Calculated properties

With r²SCAN, we obtain for orthorhombic Y3Cu4Al2 intermetallic (Amm2) a ρ of 5.71 g cm⁻³, a cohesive energy per atom of 4.28 eV/atom and an electronic DOS g(EF) of 0.607 per eV per atom.
With r²SCAN+U+rVV10, we obtain for rhombohedral La3MoO6 (lanthanum molybdenum oxide) (R-3) a ρ of 6.19 g cm⁻³ and an energy above the convex hull of competing phases of 63 meV/atom.